DFT results

tetragonal silicon(IV) oxide (P4_12_12), low cristobalite, (001)[010] shear, all other stress components relaxed / r2SCAN (remark: this method missed its lab check; the functionals may not fail in the same way; the crystal gives way abruptly) / ideal shear strength (first maximum of the true stress) 4.47 GPa
wurtzite gallium mononitride, Fe-Sc pair (Fe_Ga–Sc_Ga), charge +1, spin 2, about C1 symmetry, nucleus: Ga with 4 N at 1.93 to 1.99 Å, 3.19 Å from the atom with the most spin / HSE06 (remark: the isotropic part lacks core polarization) / ⁶⁹Ga principal hyperfine coupling constant (smallest in magnitude) 15.0 MHz / ⁶⁹Ga A-tensor eigenvalue of intermediate magnitude 15.7 MHz / ⁶⁹Ga principal hyperfine coupling constant (largest in magnitude) 19.6 MHz
amorphous In-Ga-Zn-O (In:Ga:Zn = 1:2:1), In atom (bonded to 6 O; 3.53 Å from the defect) at an O vacancy (charge 0; the missing O was bonded to 1 In, 1 Ga and 1 Zn; nearest metals In at 1.3 Å, Ga at 1.7 Å, Zn at 3.2 Å, In at 3.4 Å and Zn at 3.5 Å) / r2SCAN (remark: such values missed their lab check, which had only other elements; a learned potential made the glass; includes a lasting rearrangement of the glass) / quadrupole coupling constant C_Q of ¹¹⁵In 225 MHz / EFG asymmetry parameter η 0.43
Mo diffusion along the (11-23)[1-100] symmetric tilt grain boundary in hcp Ru / r2SCAN (remark: this method missed its lab check) / Q = E_f + Em along [1-100] (E_f = 0 if no defect must form) 2.69 eV / Q = E_f + Em along [11-2-2] (E_f = 0 if no defect must form) 2.95 eV
F adsorbed on clean GaAs(110), coverage 13.3 nm⁻², removal of one surface atom as AsF3(g), 1.35 nm^2 surface supercell / HSE06//r²SCAN+rVV10 (remark: not checked against measurements; a rebuilt layer, which a real surface needn't reach; an upper bound) / removal energy at the easiest site found, with any ligands taken from the surface 3.07 eV
β-Si3N4(0001) with 6.0 NH2 and 6.0 NH per nm², reaction N-Zr(NMe2)3* + N2H4 → N-Zr(NMe2)2(NHNH2)* + HNMe2 (co-reactant's ligand exchange; following N-H* + Zr(NMe2)4 → N-Zr(NMe2)3* + HNMe2; the grafted Zr is bonded to one NH and one NH2 of the surface), 1.50 nm² cell / r²SCAN+rVV10 (remark: not checked against measurements; includes a rearrangement of the surface) / pre-reaction adsorption energy (negative = energetically favorable) -0.91 eV
fluorinated anatase TiO2(001), with 4.7 terminal F per nm², etch step *TiF + HF(g) → *TiF-F + H (on 1 O) (HF splitting its H-F bond), 1.28 nm² cell / r²SCAN+rVV10 / length of the Ti–F bond formed in the reaction, in the product geometry 1.77 angstrom
one Ga atom on a free-standing octahedral (1T) ZrS2 monolayer missing one S atom from the upper face and a nearest S atom from the lower face / RPBE on r²SCAN+rVV10 geometries (remark: the same calculation in r2SCAN+rVV10 missed its lab check; may not be converged; the empty opening is metastable) / transition-state energy relative to the isolated atom, for passage through the sheet -1.00 eV / energy relative to an adatom on the pristine sheet at the transition state for passing through 1.07 eV